DFT results

[r2SCAN-D4//ωB97X-D3(BJ)] vapor-phase conversion of HfF4 and Zn(C2H5)2 into Hf(C2H5)F3 and Zn(C2H5)F by exchange of ligands (remark: not checked against measurements): reaction enthalpy at 298 K = 99.1 kJ/mol
[CCSD(T)//PBE0-D3(BJ)] the gas-phase reaction GaMe2(NHiPr) → GaHMe2 + HN=CMe2 (remark: not checked against measurements): reaction enthalpy at 298 K = 134.0 kJ/mol
[ωB97M-V//ωB97X-D3(BJ)] vapor-phase conversion of AlH(CH3)2 and SiH2I2 into Al(CH3)2I and SiH3I by exchange of ligands (remark: not checked against measurements): reaction enthalpy at 298 K = -84.1 kJ/mol, Gibbs energy of reaction at 100 °C and 1 bar = -82.9 kJ/mol, Gibbs energy of reaction at 200 °C and 1 bar = -82.6 kJ/mol, Gibbs energy of reaction at 300 °C and 1 bar = -82.2 kJ/mol, Gibbs energy of reaction at 400 °C and 1 bar = -81.9 kJ/mol
[PBE0-D3(BJ)] gas-phase reaction SiH3(NHtBu) → SiH3(NH2) + Me2C=CH2 (remark: not checked against measurements): reaction enthalpy at 298 K = 69.2 kJ/mol, reaction entropy at 298 K and 1 bar = 175 J/(mol K)
[PW6B95-D3(BJ)//ωB97X-D3(BJ)] the gas-phase abstraction RhCl3 + CH3 → RhCl2 + CH3Cl (remark: the same calculation in ωB97M-V missed its lab check on transition metals' reaction enthalpies; a ground state's spin is unsure): reaction enthalpy at 298 K = -157.2 kJ/mol
[PBE0-D3(BJ)] gas-phase reaction SiMe(NMe2)3 + NH3 → SiMe(NH2)(NMe2)2 + HNMe2 (remark: not checked against measurements): reaction enthalpy at 298 K = 4.9 kJ/mol, reaction entropy at 298 K and 1 bar = 30 J/(mol K)
[ωB97M-V//PBE0-D3(BJ)] gas-phase reaction BiH2(NEt2) → BiH3 + EtN=CHMe (remark: not checked against measurements): reaction enthalpy at 298 K = 39.0 kJ/mol, Gibbs energy of reaction at 298 K and 1 bar = -10 kJ/mol, Gibbs energy of reaction at 500 K and 1 bar = -44 kJ/mol, Gibbs energy of reaction at 700 K and 1 bar = -77 kJ/mol
[rev-vdW-DF2//PBE0-D3(BJ)] gas-phase reaction SiI3OCH3 → SiI2OCH3 + I: reaction enthalpy at 298 K = 272.0 kJ/mol
[r2SCAN-D4//ωB97X-D3(BJ)] the gas-phase protolysis RhCl(CO)2 + H2O2 → Rh(OOH)(CO)2 + HCl (remark: the same calculation in ωB97M-V missed its lab check on transition metals' reaction enthalpies): reaction enthalpy at 298 K = 0.3 kJ/mol
[r2SCAN-D4//PBE0-D3(BJ)] gas-phase reaction MoHI3 → MoI2 + HI (remark: not checked against measurements): reaction enthalpy at 298 K = 212.8 kJ/mol
[ωB97M-V//PBE0-D3(BJ)] the gas-phase reaction Sn(NMe2)4 + HF → SnF(NMe2)3 + HNMe2 (remark: not checked against measurements): reaction enthalpy at 298 K = -65.3 kJ/mol, Gibbs energy of reaction at 298 K and 1 bar = -80 kJ/mol, Gibbs energy of reaction at 500 K and 1 bar = -91 kJ/mol, Gibbs energy of reaction at 700 K and 1 bar = -101 kJ/mol
[PBE0-D3(BJ)//ωB97X-D3(BJ)] gas-phase insertion reaction of SiH2 with Nb(CH3)3Cl2 giving Nb(SiH2Cl)(CH3)3Cl (remark: the same calculation in ωB97M-V missed its lab check on transition metals' reaction enthalpies; the bond is only partly broken in the product): reaction enthalpy at 298 K = -187.1 kJ/mol
[PBE0-D3(BJ)] gas-phase reaction Ni(dmap)2 + NH3 → Ni(NH2)(dmap) + Hdmap, dmap: 1-dimethylamino-2-propoxo (remark: not checked against measurements; a ground state's spin is unsure): reaction enthalpy at 298 K = 99.1 kJ/mol, reaction entropy at 298 K and 1 bar = 91 J/(mol K)
[ωB97M-V//PBE0-D3(BJ)] gas-phase reaction Ga(OMe)3 → GaH(OMe)2 + HCHO (remark: not checked against measurements): reaction enthalpy at 298 K = 116.8 kJ/mol, Gibbs energy of reaction at 298 K and 1 bar = 72 kJ/mol, Gibbs energy of reaction at 500 K and 1 bar = 38 kJ/mol, Gibbs energy of reaction at 700 K and 1 bar = 4 kJ/mol
[PBE0-D3(BJ)] gas-phase reaction Pt(MeCp)Me3 + HF → PtMe3F + MeCpH (remark: not checked against measurements): reaction enthalpy at 298 K = 128.8 kJ/mol, reaction entropy at 298 K and 1 bar = 53 J/(mol K)
[r2SCAN-D4//ωB97X-D3(BJ)] homogeneous gas-phase ligand metathesis ZrF4 + SiH3N(CH3)2 → Zr(N(CH3)2)F3 + SiH3F (remark: not checked against measurements): reaction enthalpy at 298 K = 21.9 kJ/mol
[PBE0-D3(BJ)] gas-phase reaction ZnH(CF3) → Zn + CHF3 (remark: not checked against measurements): reaction enthalpy at 298 K = -44.4 kJ/mol, reaction entropy at 298 K and 1 bar = 107 J/(mol K)
[r2SCAN-D4//PBE0-D3(BJ)] gas-phase reaction In(NiPr2)3 → In(NHiPr)(NiPr2)2 + propene (remark: not checked against measurements): reaction enthalpy at 298 K = 55.9 kJ/mol
[r2SCAN-D4//PBE0-D3(BJ)] gas-phase reaction Al(CH3)2Cl → Al(CH2)Cl + CH4 (remark: not checked against measurements): reaction enthalpy at 298 K = 289.3 kJ/mol
[ωB97M-V//ωB97X-D3(BJ)] gas-phase addition of HI to RuO4 to form RuO3(OH)I (remark: not checked against measurements; a species has a lower, rearranged form): reaction enthalpy at 298 K = 68.4 kJ/mol, Gibbs energy of reaction at 100 °C and 1 bar = 111.2 kJ/mol, Gibbs energy of reaction at 200 °C and 1 bar = 122.8 kJ/mol, Gibbs energy of reaction at 300 °C and 1 bar = 134.3 kJ/mol, Gibbs energy of reaction at 400 °C and 1 bar = 145.7 kJ/mol
[ωB97M-V//PBE0-D3(BJ)] gas-phase reaction Si(tBu)(OMe)3 → SiH(OMe)3 + Me2C=CH2 (remark: not checked against measurements): reaction enthalpy at 298 K = 113.5 kJ/mol, Gibbs energy of reaction at 298 K and 1 bar = 58 kJ/mol, Gibbs energy of reaction at 500 K and 1 bar = 21 kJ/mol, Gibbs energy of reaction at 700 K and 1 bar = -17 kJ/mol
[ωB97M(2)//PBE0-D3(BJ)] the gas-phase reaction ZrEt4 + NH3 → ZrEt3(NH2) + C2H6 (remark: not checked against measurements): reaction enthalpy at 298 K = -125.4 kJ/mol
[PW6B95-D3(BJ)//ωB97X-D3(BJ)] gas-phase oxidative addition Rh(C2H4)(acac) + CH3CH2I → Rh(C2H4)(C2H5)(acac)I, acac: acetylacetonate (remark: the same calculation in ωB97M-V missed its lab check on transition metals' reaction enthalpies): reaction enthalpy at 298 K = -143.0 kJ/mol
[r2SCAN-D4//ωB97X-D3(BJ)] the gas-phase ligand exchange Cu(P(CH3)3)Cp + AlH3 → CuH(P(CH3)3) + AlH2Cp (remark: not checked against measurements): reaction enthalpy at 298 K = 36.4 kJ/mol